According to DD-r2SCAN, Ge on Si's site in diamond cubic Si (Fd-3m) (in its lowest form at each charge) has an isotropic elastic dipole in charge state 0 (positive for lattice expansion) of 1.3 eV.

According to DD-r2SCAN, a Co_i center in zinc-blende Si0.5Ge0.5 (an ordered alloy, in its lowest form at each charge) (remark: not checked against measurements) has an elastic dipole P at charge +1, Fermi level at the valence band maximum, with Pij = P δij (positive for expansion of the host) of 2.8 eV.

According to HSE06 hybrid DFT, a Re_C center in cubic diamond (C) (in its lowest form at each charge) has an elastic dipole P at charge -1, Fermi level at the valence band maximum, with Pij = P δij (positive for expansion of the host) of 42.7 eV.

At the DFT (PBEsol) level, a Si_Ni center in CaF2-type NiSi2 (remark: not checked against measurements) shows a diagonal component of the isotropic elastic dipole tensor, P11 = P22 = P33 (positive for lattice expansion) of 9.0 eV.

According to DFT (PBEsol), Si on N's site in rock-salt ZrN (Fm-3m) (remark: not checked against measurements) has a diagonal component of the isotropic elastic dipole tensor, P11 = P22 = P33 (positive for lattice expansion) of 22.7 eV.

At the RPBE level, Ta on Al's site in Al (Fm-3m) (remark: the same calculation in PBEsol missed its lab check) shows a diagonal component of the isotropic elastic dipole tensor, P11 = P22 = P33 (positive for lattice expansion) of 0.0 eV.

According to DFT (PBEsol), a Sb_Al center in CsCl-type NiAl (remark: not checked against measurements) has a diagonal component of the isotropic elastic dipole tensor, P11 = P22 = P33 (positive for lattice expansion) of 8.3 eV.

According to DD-r2SCAN, Hg on Mg's site in MgO (Fm-3m) (in its lowest form at each charge) (remark: the supercell may bias an open shell's anisotropy; not checked against measurements) has an elastic dipole P at charge +2, Fermi level at the valence band maximum, with Pij = P δij (positive for expansion of the host) of 12.0 eV.

At the HSE06 hybrid DFT level, interstitial Al in 3C-SiC (F-43m) (in the lowest form on its migration path) (remark: not checked against measurements) shows an elastic dipole P at charge +3, Fermi level at the valence band maximum, with Pij = P δij (positive for expansion of the host) of 15.8 eV.

At the HSE06 hybrid DFT level, a F_i center in sphalerite (ZnS) (in the lowest form on its migration path) (remark: not checked against measurements) shows an elastic dipole P at charge -1, Fermi level at the valence band maximum, with Pij = P δij (positive for expansion of the host) of 3.3 eV.

At the DD-r2SCAN level, a C_Ge center in diamond-cubic Ge (Fd-3m, cubic) (in its lowest form at each charge) shows an isotropic elastic dipole in charge state 0 (positive for lattice expansion) of -12.4 eV.

According to RPBE, an Ag_Mo center in Mo (Im-3m, cubic) (remark: the same calculation in PBEsol missed its lab check) has a diagonal component of the isotropic elastic dipole tensor, P11 = P22 = P33 (positive for lattice expansion) of 2.7 eV.

According to RPBE, Sn on Nb's site in Nb (Im-3m) (remark: the same calculation in PBEsol missed its lab check) has a diagonal component of the isotropic elastic dipole tensor, P11 = P22 = P33 (positive for lattice expansion) of 3.2 eV.

According to DFT (PBEsol), a P_Co center in fcc Co (remark: the same calculation in RPBE missed its lab check) has a diagonal component of the isotropic elastic dipole tensor, P11 = P22 = P33 (positive for lattice expansion) of -2.2 eV.

At the DFT (PBEsol) level, an O_N center in delta-TiN (remark: not checked against measurements) shows a diagonal component of the isotropic elastic dipole tensor, P11 = P22 = P33 (positive for lattice expansion) of 1.6 eV.

According to RPBE, Ru on Ag's site in Ag (Fm-3m) (remark: the same calculation in PBEsol missed its lab check) has a diagonal component of the isotropic elastic dipole tensor, P11 = P22 = P33 (positive for lattice expansion) of -2.9 eV.

According to HSE06 hybrid DFT, As on Ga's site in zinc-blende GaAs (F-43m) (in its lowest form at each charge) has an elastic dipole P at charge +1, Fermi level at the valence band maximum, with Pij = P δij (positive for expansion of the host) of 3.7 eV.

According to RPBE, Ga on Ti's site in rock-salt TiC (Fm-3m) (remark: not checked against measurements) has a diagonal component of the isotropic elastic dipole tensor, P11 = P22 = P33 (positive for lattice expansion) of 2.6 eV.

At the DD-r2SCAN level, a Si_As center in cubic BAs (in its lowest form at each charge) (remark: not checked against measurements) shows an elastic dipole P at charge -1, Fermi level at the valence band maximum, with Pij = P δij (positive for expansion of the host) of -1.9 eV.

According to DD-r2SCAN, Co on Ga's site in zinc-blende GaP (F-43m) (in its lowest form at each charge) (remark: not checked against measurements) has an elastic dipole P at charge -1, Fermi level at the valence band maximum, with Pij = P δij (positive for expansion of the host) of -1.8 eV.

At the RPBE level, a Li_Ru center in CsCl-type RuAl (remark: not checked against measurements) shows a diagonal component of the isotropic elastic dipole tensor, P11 = P22 = P33 (positive for lattice expansion) of 2.0 eV.

At the r2SCAN meta-GGA level, a Sb_Si center in fluorite-type CoSi2 (Fm-3m, cubic) (remark: not checked against measurements) shows a diagonal component of the isotropic elastic dipole tensor, P11 = P22 = P33 (positive for lattice expansion) of 12.2 eV.

According to DFT (PBEsol), Li on Rh's site in Rh (Fm-3m) (remark: this method missed its lab check) has a diagonal component of the isotropic elastic dipole tensor, P11 = P22 = P33 (positive for lattice expansion) of -3.4 eV.

At the DD-r2SCAN level, Ge on Al's site in zinc-blende AlAs (F-43m) (in its lowest form at each charge) (remark: not checked against measurements) shows an elastic dipole P at charge +1, Fermi level at the valence band maximum, with Pij = P δij (positive for expansion of the host) of -0.1 eV.